Calculated properties

Calculations on interstitial Fe in galena (PbS) (Fm-3m) with DD-RSH-CAM (remark: this charge state isn't settled) yield a nearest-neighbor Fe-S distance (charge state +2) of 2.41 Å.